- Fe5CoNi4 (P4/m), (110) surface, 7.9 Å film: r²SCAN density of states within about 0.2 eV of the Fermi level 0.780 states/eV per atom, spin polarisation near the Fermi level -57.98 %, largest spin moment on one atom 3.247 μB